When TlAlH4 in I4/mcm (+4.5% biaxial strain in the (001) plane) is calculated with CHGNet 0.3.0 (machine-learned potential), the E_strained − E_unstrained is 5.553 meV/atom and the mean in-plane stress (negative in compression) is 1.663 GPa.

We ran rigid-ion Morse (force field) on cubic Ba₂TiSnO₆ in Fm-3m (+1.6% equibiaxial strain in (001)) and found that its E_strained − E_unstrained is 4.911 meV/atom and its mean in-plane stress (negative in compression) is 3.574 GPa.

We ran DFT (PBE) on BaSrCaMgSi2O8 in P3m1 (+1.5% uniaxial strain along [0001]) and found that its E_strained − E_unstrained is 1.763 meV/atom and its uniaxial stress (tension positive) is 2.984 GPa.

When monoclinic Al₆As₂PSb₃ in Cm (applied [100]–[010] shear of +2.25%) is calculated with PET-OMat-S (machine-learned potential), the E_strained − E_unstrained is 1.394 meV/atom and the τ is 0.773 GPa.

When monoclinic LiSbS₂ in C2/c (+0.5% equibiaxial strain in (100)) is calculated with DFT (PBEsol), the E_strained − E_unstrained is 0.191 meV/atom and the mean in-plane stress (negative in compression) is 0.397 GPa.

We ran DFT-LDA on orthorhombic TiMo₃S₄Se₄ in Pmm2 (+1% equibiaxial strain in (010)) and found that its E_strained − E_unstrained is 2.626 meV/atom and its mean in-plane stress (negative in compression) is 2.336 GPa.

When orthorhombic Pt₂GeSi in Pmc2₁ (-1% equibiaxial strain in (001)) is calculated with SevenNet-0 (machine-learned potential), the E_strained − E_unstrained is 0.994 meV/atom and the mean in-plane stress (negative in compression) is -0.968 GPa.

We ran RPBE on tetragonal BaCu₂S₂ in I4/mmm (uniaxial strain ∥ [100]: -1%) and found that its E_strained − E_unstrained is 0.705 meV/atom and its uniaxial stress (tension positive) is -1.022 GPa.

When 3C-SiC in F-43m (-0.5% equibiaxial strain in (001)) is calculated with PET-OMat-S (machine-learned potential), the E_strained − E_unstrained is 0.717 meV/atom and the mean in-plane stress (negative in compression) is -2.191 GPa.

When trigonal BaSr₂Ti₃O₉ in P-3m1 (+2% (11-20) biaxial strain, out-of-plane dimension fixed) is calculated with rigid-ion Morse (force field), the E_strained − E_unstrained is 11.78 meV/atom and the mean in-plane stress (negative in compression) is 7.291 GPa.

When trigonal In₃GaTe₄ in P3m1 (-1% equibiaxial strain in (0001)) is calculated with DFT-LDA, the E_strained − E_unstrained is 1.486 meV/atom and the mean in-plane stress (negative in compression) is -0.747 GPa.

When a two-dimensional crystal of MoS₂ (strained +2.4% along both in-plane axes) is calculated with DFT-LDA, the E_strained − E_unstrained is 17.91 meV/atom and the mean in-plane stress (σxx + σyy)/2 (negative in compression) is 4.039 N/m.

We ran DFT (PBE) on Au2CuSn3 in C2/m (-1% uniaxial strain along [010]) (remark: doubtful) and found that its E_strained − E_unstrained is 0.152 meV/atom.

We ran r2SCAN meta-GGA on tetragonal Hf₄Sn₂SiGeO₁₆ in P-4m2 (uniaxial strain ∥ [110]: +0.8%) and found that its E_strained − E_unstrained is 0.251 meV/atom and its uniaxial stress (tension positive) is 0.932 GPa.

We ran DFT (PBE) on monoclinic YNbO₄ in P2₁/c (uniaxial strain ∥ [001]: -1.2%) and found that its E_strained − E_unstrained is 0.935 meV/atom and its uniaxial stress (tension positive) is -1.721 GPa.

We ran Tersoff (force field) on SiGe in Cm (+1.6% biaxial strain in the (001) plane, other dimensions held) and found that its E_strained − E_unstrained is 7.173 meV/atom and its mean in-plane stress (negative in compression) is 3.260 GPa.